DFT results

| Crystal | Symmetry | System | Functional | Result |
|---|---|---|---|---|
| Rb2MnI4 | No. 139 | (001) in-plane biaxial strain of -2.25%, no out-of-plane cell relaxation | HSE06 | highest zone-centre vibration of the computed cell 163.7 cm⁻¹; largest spin moment on one atom 4.636 μB; energy relative to the unstrained cell 4.489 meV/atom; mean in-plane stress, positive in tension -0.773 GPa |
| ZnHgSn2As4 | No. 82 | - | r2SCAN | highest zone-centre vibration of the computed cell 231.8 cm⁻¹; energy of mixing from HgSnAs2 and ZnSnAs2 in the I-42d structure 5.927 meV/atom |
| CsIS2O | Cm | - | r2SCAN | highest zone-centre vibration of the computed cell 755.7 cm⁻¹; energy of mixing from CsIO3 and CsIS3 in the R3m structure 55.41 meV/atom |
| Cu2HgIn2Se3S2 | No. 8 | - | BEEF-vdW | highest zone-centre vibration of the computed cell 292.4 cm⁻¹ |
| Ba3SeTe2 | No. 71 | - | r2SCAN | highest zone-centre vibration of the computed cell 120.0 cm⁻¹ |
| W2Ga | No. 69 | - | PET-MAD-S 1.6 (machine-learned potential) | highest zone-centre vibration of the computed cell 224.2 cm⁻¹ |
| Ti3SeS5 | P31m | - | r²SCAN+D3(BJ) | highest zone-centre vibration of the computed cell 373.4 cm⁻¹; energy of mixing from TiSe2 and TiS2 in the P-3m1 structure 0.859 meV/atom |
| WTe2 | No. 160 | - | rVV10 | highest zone-centre vibration of the computed cell 227.5 cm⁻¹ |